shcherbinaite (V2O5), 2D sheet, 2-layer-thick film by PBE+D3(BJ) => mean nearest-neighbour distance 1.702 Å, out-of-plane distance between the outermost atoms 8.748 Å, average interlayer spacing 4.490 Å
SnPbSSe [P3m1], (11-20)-oriented surface, film thickness 4.1 Å by PBEsol => mean nearest-neighbour distance 2.679 Å, vertical distance between the film's topmost and bottommost nuclei 1.893 Å, shortest interatomic distance 2.669 Å
RuPb2 [P4_2/mnm], (100)-oriented surface, film thickness 16.8 Å by PBEsol => mean nearest-neighbour distance 2.660 Å, vertical distance between the film's topmost and bottommost nuclei 15.00 Å, shortest interatomic distance 2.586 Å
zincblende CdS, (110)-oriented surface, film thickness 6.2 Å by PBEsol => mean nearest-neighbour distance 2.468 Å, vertical distance between the film's topmost and bottommost nuclei 4.390 Å, shortest interatomic distance 2.445 Å
VAlO3 [R-3], (0001)-oriented surface, film thickness 9.1 Å by PBEsol => mean nearest-neighbour distance 1.866 Å, vertical distance between the film's topmost and bottommost nuclei 7.709 Å, shortest interatomic distance 1.803 Å
MnAs [Pnma], (001)-oriented surface, film thickness 8.9 Å by PBEsol => mean nearest-neighbour distance 2.364 Å, vertical distance between the film's topmost and bottommost nuclei 8.200 Å, shortest interatomic distance 2.302 Å
Mg3Tm [Pm-3m], (111) surface, 5.4 Å film by PBEsol => mean nearest-neighbour distance 3.209 Å, vertical distance between the film's topmost and bottommost nuclei 2.740 Å, shortest interatomic distance 3.206 Å
Sr2Ge [Pnma], (010)-oriented surface, film thickness 10.2 Å by PBEsol => mean nearest-neighbour distance 3.108 Å, vertical distance between the film's topmost and bottommost nuclei 8.539 Å, shortest interatomic distance 3.050 Å
W3Mo [Cmmm], (010) surface, 9.0 Å film by PBE => mean nearest-neighbour distance 2.685 Å, vertical distance between the film's topmost and bottommost nuclei 6.608 Å, shortest interatomic distance 2.673 Å
double perovskite LiLa2RuO6, (010)-oriented surface, film thickness 11.6 Å by PBE (remark: not the ground state) => mean nearest-neighbour distance 2.030 Å, vertical distance between the film's topmost and bottommost nuclei 10.64 Å, shortest interatomic distance 1.866 Å
Nb2O5 [P2_1/m], 2D sheet, 2-layer-thick film by PBE+D3(BJ) => mean nearest-neighbour distance 1.828 Å, out-of-plane distance between the outermost atoms 14.69 Å, average interlayer spacing 7.119 Å
α-MoB2, (11-20)-oriented surface, film thickness 10.6 Å by r2SCAN => mean nearest-neighbour distance 1.942 Å, vertical distance between the film's topmost and bottommost nuclei 9.187 Å, shortest interatomic distance 1.684 Å
strontianite (SrCO3) [Pnma], (001) surface, 4.2 Å film by PBEsol => mean nearest-neighbour distance 1.527 Å, vertical distance between the film's topmost and bottommost nuclei 3.789 Å, shortest interatomic distance 1.295 Å
ordered Na0.5Li0.5Cl [P4/mmm], (110)-oriented surface, film thickness 5.4 Å by PBEsol => mean nearest-neighbour distance 2.540 Å, vertical distance between the film's topmost and bottommost nuclei 2.940 Å, shortest interatomic distance 2.393 Å
TiCoCuAl [P4mm], (110)-oriented surface, film thickness 4.0 Å by PBEsol => mean nearest-neighbour distance 2.402 Å, vertical distance between the film's topmost and bottommost nuclei 2.333 Å, shortest interatomic distance 2.309 Å
BeCdSn2P4 [I-4], (100)-oriented surface, film thickness 11.3 Å by r2SCAN => mean nearest-neighbour distance 2.323 Å, vertical distance between the film's topmost and bottommost nuclei 11.12 Å, shortest interatomic distance 2.169 Å
Hf2CoCuGe2 [R3m], (11-20)-oriented surface, film thickness 6.2 Å by PBEsol => mean nearest-neighbour distance 2.440 Å, vertical distance between the film's topmost and bottommost nuclei 4.255 Å, shortest interatomic distance 2.390 Å
LaSbTe [P4/nmm], (100)-oriented surface, film thickness 10.9 Å by PBEsol => mean nearest-neighbour distance 3.108 Å, vertical distance between the film's topmost and bottommost nuclei 8.943 Å, shortest interatomic distance 3.006 Å
MnRhP4 [P2/m], (110) surface, 7.3 Å film by LDA (remark: doubtful) => mean nearest-neighbour distance 2.196 Å, vertical distance between the film's topmost and bottommost nuclei 5.543 Å, shortest interatomic distance 2.144 Å
TaMoS4 [C2/m], 2D sheet, 1L by PBE+D3(BJ) => mean nearest-neighbour distance 2.427 Å, out-of-plane distance between the outermost atoms 3.135 Å, unit-cell edge length a 3.247 Å, length of lattice vector b 5.628 Å
Ba2N [R-3m], (11-20)-oriented surface, film thickness 8.1 Å by PBE => mean nearest-neighbour distance 2.515 Å, vertical distance between the film's topmost and bottommost nuclei 6.493 Å, shortest interatomic distance 2.505 Å
MnP-type ZrTe, (001)-oriented surface, film thickness 3.5 Å by PBE => mean nearest-neighbour distance 2.944 Å, vertical distance between the film's topmost and bottommost nuclei 2.535 Å, shortest interatomic distance 2.944 Å
PtSeTe [P3m1], (11-20)-oriented surface, film thickness 5.9 Å by PBE => mean nearest-neighbour distance 2.539 Å, vertical distance between the film's topmost and bottommost nuclei 3.696 Å, shortest interatomic distance 2.454 Å
In2Al2PAs3 [Cm], (010) surface, 4.1 Å film by PBEsol => mean nearest-neighbour distance 2.414 Å, vertical distance between the film's topmost and bottommost nuclei 2.788 Å, shortest interatomic distance 2.298 Å
PbBr2 [P63mc], sheet, 3 layers by rVV10 => mean nearest-neighbour distance 3.082 Å, out-of-plane distance between the outermost atoms 15.90 Å, average interlayer spacing 6.236 Å
TiO2, slab cut parallel to the (001) plane, t ≈ 14 Å, outermost O atoms replaced with S by PBEsol => mean nearest-neighbour distance 1.871 Å, out-of-plane distance between the outermost atoms 13.73 Å, distance from a substituent to the closest unsubstituted atom of the slab 2.283 Å
orthorhombic BaF2 [Pnma], (001) surface, 8.0 Å film by PBE => mean nearest-neighbour distance 2.575 Å, vertical distance between the film's topmost and bottommost nuclei 6.456 Å, shortest interatomic distance 2.544 Å
LiGaGe-type LiZnSb, (10-10)-oriented surface, film thickness 7.7 Å by PBE => mean nearest-neighbour distance 2.609 Å, vertical distance between the film's topmost and bottommost nuclei 6.730 Å, shortest interatomic distance 2.519 Å
SbAs [R3m], (11-20)-oriented surface, film thickness 8.1 Å by LDA => mean nearest-neighbour distance 2.666 Å, vertical distance between the film's topmost and bottommost nuclei 6.159 Å, shortest interatomic distance 2.642 Å
YbTe, slab cut parallel to the (001) plane, t ≈ 12 Å, outermost Yb atoms replaced with Cd by PBEsol => mean nearest-neighbour distance 3.055 Å, out-of-plane distance between the outermost atoms 9.557 Å, distance from a substituent to the closest unsubstituted atom of the slab 3.055 Å
ordered Hf0.2Zr0.4Ti0.4N [I4/mmm], (110)-oriented surface, film thickness 4.5 Å by PBE => mean nearest-neighbour distance 2.139 Å, vertical distance between the film's topmost and bottommost nuclei 2.306 Å, shortest interatomic distance 2.092 Å
HfZrCN [P4/mmm], (110)-oriented surface, film thickness 9.2 Å by PBEsol => mean nearest-neighbour distance 2.207 Å, vertical distance between the film's topmost and bottommost nuclei 7.019 Å, shortest interatomic distance 2.104 Å